1. C-decorated Σ5 (310)[001] symmetric tilt grain boundary in bcc Mo, interstitial site, solute coverage 6.37 atoms/nm²: LAK + Landauer transport (remark: the same calculation in r2SCAN missed its lab check on pure metals' clean boundaries; the solute changed the boundary's structure) additional specific resistance due to the solute 1.13 fΩ m², RA 1.83 fΩ m², average reflection probability R 68.5 %, Landauer–Büttiker conductance per unit area 0.3738 ×10¹⁵ S/m²
2. Cu (Fm-3m), under a constant hydrostatic pressure of 4 GPa, in tension along [111], other stresses relaxed, stress and strain counted from the hydrostatic state: r2SCAN volume strain ε$_{V}$ in tension at ε = 1% 0.5 %, volume strain ε$_{V}$ in tension at ε = 2.5% 1.3 %, volume strain ε$_{V}$ in tension at ε = 5% 2.7 %, volume strain ε$_{V}$ in tension at ε = 7.5% 4.3 %, volume strain ε$_{V}$ in tension at ε = 10% 5.9 %